Simulation summary

| Compound | Space group | Functional | r2SCAN band gap without spin-orbit coupling [eV] | measured |
|---|---|---|---|---|
| Sr3Sb2Te2S4 | R-3m | r²SCAN | 1.04 | - |
| tetragonal Tl₂SnIBrCl₂ | I4mm, no. 107 | r²SCAN | 1.53 | - |
| tetragonal Cs₂Hg₆S₇ | P4₂nm, no. 102 | r²SCAN | 1.00 | band gap 1.63 eV (single crystal, direct, undoped) |
| Mg(OH)Cl | P63mc | r²SCAN | 5.23 | - |
| orthorhombic Zn₂(AsO₄)(OH) | Pnnm, no. 58 | r²SCAN | 2.80 | - |
| orthorhombic BaSrMgBi₂ | Cmc2₁, no. 36 | r²SCAN | 0.73 | - |
| orthorhombic Ag₂BiSbS₄ | Imma, no. 74 | r²SCAN | 0.66 | - |
| Sr2YBiO6 | Fm-3m | r²SCAN | 3.09 | - |
| CsAlBr4 | Pnma | r²SCAN | 5.11 | - |
| orthorhombic TlPbI₂Br | Cmcm, no. 63 | r²SCAN | 2.68 | - |
| rhombohedral Al₂SnO(BO₃)₂ | R32, no. 155 | r²SCAN | 4.26 | - |
| tetragonal CsRbCaBr₄ | I4mm, no. 107 | r²SCAN | 4.99 | - |